Within r2SCAN+rVV10, In6Sb5N (space group P31m, no. 157) is found to have an average DOS within approximately ±0.4 eV of the Fermi level of 0.075 states/eV per atom.